Simulation summary

Q: What does r²SCAN+SOC give for Au₂Cu₂ScSn (Imm2)?
A: The near-Fermi-level density of states (DOS, window half-width ≈ 0.4 eV) is 0.496 states/eV per atom.